Computed values

* Y₈ON (C2), m/n superlattice, m = 1, n = 1: PBEsol enthalpy of formation -0.84 eV per atom
* Au₃InSb₂ (I4/mmm): r2SCAN calculated bandgap 0.00 eV
* Cu₃Ag₃In₂ (R3̄m), m/n superlattice, m = 2, n = 2: r2SCAN volume per atom 16.3 Å³ per atom
* Mg₂C (magnesium methanide) (Fm3̄m): PBEsol photon energy at which the absorption coefficient reaches 10 μm⁻¹ 2.279 eV, R at 589 nm 32.80 %, refractive index at 589 nm 3.665, absorption index k at 589 nm 0.227, refractive index at 193 nm 2.194, absorption index k at 193 nm 2.496